DFT results

When CF₃ on amorphous SiO₂ with 4.1 OH/nm² (coverage 0.69 per nm², reacted: split into CF2 (on O) and F (on Si), 1 C-F bond opened) is calculated with RPBE-D3//r²SCAN+rVV10 (remark: the same calculation in r2SCAN+rVV10 missed its lab check; one small patch, and a learned potential made the glass; the surface is metastable, as it has a lower form; other products may be lower), the adsorption energy with surface reaction, referenced to the gas-phase molecule (exothermic negative) is -1.34 eV.